In1 S1 Sb1 Te2, two-dimensional (2D) nanosheet by PBE+SOC (remark: doubtful) => ionization energy 5.56 eV
tin diiodide (SnI2), two-dimensional (2D) nanosheet by PBE0@PBE => ionization energy 6.80 eV
Ga1 Sb1 Se1 Te2, two-dimensional (2D) nanosheet by PBE (remark: doubtful) => ionization energy 5.12 eV
caesium sulfide (Cs2S), two-dimensional (2D) nanosheet by PBEsol => ionization energy 2.29 eV